DFT results

monoclinic ZrTi₂VN₄ in #10 | PW91 | calculated electronic band gap 0.00 eV
rhombohedral Fe₃Mn in #166 | PBEsol | electronic DOS in a window of about ±0.2 eV centered on the Fermi energy 1.176 states/eV per atom | average electron speed at the Fermi level 2.761 10⁵ m/s | spin polarization near the Fermi level 48.75 % | highest spin moment of any atom 1.993 μB
triclinic ordered ZnSn₀.₅Si₀.₂₅Ge₀.₂₅N₂ in #1, -3% biaxial strain in the (001) plane | PBE | effective mass of electrons 0.16 m₀
Bh PtCo in #187 | r2SCAN | calculated electronic band gap 0.00 eV [experimental value: PtCo (phase not stated): band gap = 0 eV (metallic, no gap)]